Computed values

When the F_i defect in cubic W in Im-3m, cubic (preferred site, F with 4 W nearest neighbors, HF as F source and H2 as by-product) is calculated with r2SCAN+rVV10 on rescaled r2SCAN geometries (remark: not checked against measurements), the solution energy (without zero-point energy) is 5.66 eV and the solution energy (with zero-point energy from r2SCAN) is 5.64 eV.
We ran PBEsol on rescaled r2SCAN geometries on O trapped at a vacancy of Si in IrSi in Pnma (O next to 2 Si and 1 Ir, including the vacancy's formation, O taken from O2 gas, removed Si referred to the pure element) (remark: not checked against measurements) and found that its solution energy (without zero-point energy) is 2.53 eV and its solution energy (with zero-point energy from r2SCAN) is 2.55 eV.
When the S_i defect in cubic Ir in Fm-3m, cubic (preferred site, S with 6 Ir nearest neighbors, H2S as S source and H2 as by-product) is calculated with r2SCAN+rVV10 on rescaled r2SCAN geometries (remark: not checked against measurements; the small cell strains the interstitial, raising its energy), the solution energy (without zero-point energy) is 5.19 eV and the solution energy (with zero-point energy from r2SCAN) is 5.14 eV.
We ran r2SCAN on r2SCAN+rVV10 geometries on one Xe atom in amorphous Si40C44H60 (SiC:H, [H] = 42 at.%) (deepest energy well in a single cell, centered 2.2 Å from the closest atom of the undisturbed matrix, with a closest contact of 2.53 Å between Xe and H) (remark: not checked against measurements; the glass is a bond-switching model) and found that its solution energy (from the free gas, negative if bound) is 1.11 eV.
When the Mn_Ti defect in cubic TiC in Fm-3m, cubic (Δμi ≤ 0 and vacancy E_f ≥ 0 as the only bounds on the rich limits, no limits from other compounds) is calculated with optB86b-vdW on r2SCAN geometries (remark: not checked against measurements), the solution energy (Ti-rich, Mn from bulk Mn) is 1.51 eV and the solution energy (C-rich, Mn from bulk Mn) is 0.65 eV.
We ran HSE06 on r2SCAN geometries on Mo_i in a-SiN:H ([H] = 20 at.%) (q = +2, midgap Fermi level, mean over the most stable site in each supercell) (remark: not checked against measurements; the glass is a bond-switching model; the glass settled further in some cells) and found that its solution energy (against a free Mo atom) is -1.44 eV.
When Pd on Al's site in CuAl2 in I4/mcm (rich limits set by the pure elements or spontaneous vacancies, ignoring other compounds) is calculated with r2SCAN (remark: not checked against measurements), the solution energy (Cu-rich, Pd from bulk Pd) is -0.86 eV and the solution energy (Al-rich, Pd from bulk Pd) is -0.62 eV.
When an extra Rh atom in hydrogenated amorphous silicon nitride (SiN:H) with 20% H (charge +3, Fermi level at mid-gap, mean over cells' lowest sites) is calculated with HSE06 on r2SCAN geometries (remark: not checked against measurements; the glass is a bond-switching model; the glass settled further in some cells; the guest binds to a flaw of the glass in some cells), the solution energy (against a free Rh atom) is 1.30 eV.
We ran r2SCAN on r2SCAN+rVV10 geometries on one NH3 molecule in a-SiCN:H (39 at.% H, Si36N22C28H54) (deepest energy well in a single cell, centered 2 Å from the closest atom of the undisturbed matrix, with a closest contact of 1.90 Å between N and H) (remark: not checked against measurements; the glass is a bond-switching model) and found that its solution energy (from the free gas, negative if bound) is -0.38 eV.
We ran r2SCAN on the F_i defect in trigonal Ta2N in P-31m, trigonal (F absorbed from F2 gas into its preferred site, coordinated to 4 Ta and 3 N) (remark: not checked against measurements) and found that its solution energy (without zero-point energy) is -0.44 eV and its solution energy (with zero-point energy) is -0.38 eV.
We ran PBEsol on r2SCAN geometries on an isolated In atom dissolved in a-SiOC (9% C, no H) (q = +3, midgap Fermi level, mean over the most stable site in each supercell) (remark: not checked against measurements; the glass is a bond-switching model) and found that its solution energy (against bulk In) is 5.92 eV and its solution energy (against a free In atom) is 3.19 eV.
When one Ar atom in HfSiO4 in the amorphous state (deepest energy well in a single cell, centered 2.63 Å from the closest atom of the undisturbed matrix, with a closest contact of 2.77 Å between Ar and O) is calculated with r2SCAN+rVV10 (remark: not checked against measurements; a learned potential made the glass), the solution energy (from the free gas, negative if bound) is 0.03 eV and the zero-point correction to the solution energy is 0.02 eV.